Q: What does DFT-r2SCAN give for the inclusion of four hexagonally stacked layers on (111) in AlP in F-43m (both faces together)?
A: The expansion normal to the fault is 0.04 Å and the step in an electron's potential energy across the fault (going towards the cation face) is 0.133 eV.

Q: What does DFT-r2SCAN give for the intrinsic stacking fault on (111) in InAs in F-43m (with 10×10²⁰ free electrons per cm³)?
A: The expansion normal to the fault is 0.008 Å.

Task: estimate the DFT-r2SCAN result for the intrinsic SF on (111) in ZnS in F-43m (3% tensile strain normal to the plane, including the work done against the constant normal stress).
Answer: expansion normal to the fault 0.013 Å and step in an electron's potential energy across the fault (going towards the cation face) 0.017 eV

Q: What does DFT-r2SCAN give for the intrinsic stacking fault on the (111) plane of an fcc Au0.75Pt0.25 random solid solution (no segregation) (remark: rough)?
A: The expansion normal to the fault is 0.07 Å.

Q: What does DFT-r2SCAN give for the intrinsic SF on (111) in GaSb in F-43m (εzz = −3% (z ∥ plane normal), enthalpy at the corresponding fixed σzz)?
A: The expansion normal to the fault is 0.05 Å and the step in an electron's potential energy across the fault (going towards the cation face) is -0.019 eV.

Q: What does DFT-r2SCAN give for the inclusion of four hexagonally stacked layers on (111) in BeTe in F-43m (both faces together)?
A: The expansion normal to the fault is 0.086 Å and the step in an electron's potential energy across the fault (going towards the cation face) is -0.087 eV.

Task: estimate the DFT-r2SCAN result for the intrinsic SF on (111) in Au in Fm-3m (2% biaxial compressive strain in the plane) (remark: rough).
Answer: expansion normal to the fault 0.02 Å

Q: What does DFT-r2SCAN give for the intrinsic stacking fault on the (111) plane of an fcc Cu0.917Ni0.083 random solid solution (no segregation) (remark: rough)?
A: The expansion normal to the fault is 0.02 Å.

Task: estimate the DFT-r2SCAN result for the (0001) I1 intrinsic stacking fault in GaN in P63mc (p-type, carrier concentration 2×10²⁰ cm⁻³).
Answer: expansion normal to the fault 0.006 Å

Task: estimate the DFT-r2SCAN result for the intrinsic stacking fault on the (111) plane of an fcc Cu0.5Au0.5 random solid solution (no segregation) (remark: rough).
Answer: expansion normal to the fault 0.03 Å

Task: estimate the DFT-r2SCAN result for the (110) antiphase boundary in InP in F-43m (laterally shifted from the ideal geometry, p = 10×10²⁰ cm⁻³).
Answer: expansion normal to the fault -0.02 Å

Q: What does DFT-r2SCAN give for the IDB*-type inversion domain boundary on the (10-10) plane of CdS in P63mc (εzz = −3% (z ∥ plane normal), enthalpy at the corresponding fixed σzz)?
A: The expansion normal to the fault is 0.10 Å.

Q: What does DFT-r2SCAN give for the coherent twin boundary on (111) in Si in Fd-3m (under 2% compressive biaxial strain in the plane)?
A: The expansion normal to the fault is 0.01 Å.

Task: estimate the DFT-r2SCAN result for the intrinsic stacking fault on (111) in Rh in Fm-3m (under 3% compressive strain along the plane's normal, counting the work against that constant stress) (remark: rough).
Answer: expansion normal to the fault -0.01 Å

Q: What does DFT-r2SCAN give for the IDB*-type inversion domain boundary on the (10-10) plane of AlN in P63mc (n = 10×10²⁰ cm⁻³)?
A: The expansion normal to the fault is 0.033 Å.

Q: What does DFT-r2SCAN give for the midpoint of the slip by 1/3[1-100] on (0001) in a random hcp Ru0.917Al0.083 alloy (without segregation) (remark: this method probably overstates the magnetism; rough)?
A: The expansion normal to the fault is 0.09 Å.

Task: estimate the DFT-r2SCAN result for the inversion domain boundary of the type IDB* on (10-10) in ZnO in P63mc (with 10×10²⁰ free holes per cm³).
Answer: expansion normal to the fault 0.062 Å

Q: What does DFT-r2SCAN give for the intrinsic SF on (111) in BAs in F-43m (n = 10×10²⁰ cm⁻³)?
A: The expansion normal to the fault is 0.02 Å.

Task: estimate the DFT-r2SCAN result for the T2 (I3) stacking fault on (0001) in Hf in P63/mmc (remark: rough).
Answer: expansion normal to the fault 0.11 Å

Task: estimate the DFT-r2SCAN result for the generalized stacking fault at half of the 1/6[11-2] displacement on (111) in a random fcc Ir0.667Ru0.333 alloy (no segregation) (remark: rough).
Answer: expansion normal to the fault 0.06 Å

Q: What does DFT-r2SCAN give for the intrinsic SF on (111) in Ge in Fd-3m (supercell of reduced length)?
A: The expansion normal to the fault is 0.035 Å.

Task: estimate the DFT-r2SCAN result for a disordered bcc Mo0.833Re0.167 alloy slipped on (110) by half the Burgers vector 1/2[1-11] (no segregation) (remark: rough).
Answer: expansion normal to the fault 0.16 Å

Q: What does DFT-r2SCAN give for the (111) coherent twin boundary in Al in Fm-3m (2% biaxial compressive strain in the plane) (remark: rough)?
A: The expansion normal to the fault is 0.02 Å.

Task: estimate the DFT-r2SCAN result for the stacking fault on the (110) plane of WSi2 in I4/mmm (fault vector 1/4[1-11], 3% compressive strain normal to the plane, including work against the constant stress) (remark: rough).
Answer: expansion normal to the fault -0.08 Å

Q: What does DFT-r2SCAN give for the (112) antiphase boundary in ZnSe in F-43m (after in-plane rigid-body translation from the ideal structure, average of two inequivalent boundaries)?
A: The expansion normal to the fault is 0.331 Å.

Q: What does DFT-r2SCAN give for the (110) antiphase boundary in InSb in F-43m (with in-plane displacement from the ideal configuration, normal strain ε⊥ = −3%, including work against constant σ⊥)?
A: The expansion normal to the fault is 0.026 Å.

Q: What does DFT-r2SCAN give for the (110) antiphase boundary in CdSe in F-43m (after a lateral shift from the ideal structure)?
A: The expansion normal to the fault is 0.115 Å.

Task: estimate the DFT-r2SCAN result for the I1 stacking fault on (0001) in Ru in P63/mmc (remark: rough).
Answer: expansion normal to the fault 0.04 Å

Q: What does DFT-r2SCAN give for the twin lamella three spacings thick on (111) in AlAs in F-43m (both faces together)?
A: The expansion normal to the fault is 0.021 Å and the step in an electron's potential energy across the fault (going towards the cation face) is 0.049 eV.

Task: estimate the DFT-r2SCAN result for the IDB*-type inversion domain boundary on the (10-10) plane of InN in P63mc (2% biaxial compressive strain in the plane).
Answer: expansion normal to the fault 0.067 Å

Q: What does DFT-r2SCAN give for the coherent twin boundary on (111) in Al3Sc in Pm-3m (under 2% compressive biaxial strain in the plane) (remark: rough)?
A: The expansion normal to the fault is -0.04 Å.

Task: estimate the DFT-r2SCAN result for the intrinsic stacking fault on the (111) plane of an fcc Ir0.75Pt0.25 random solid solution (no segregation) (remark: rough).
Answer: expansion normal to the fault 0.02 Å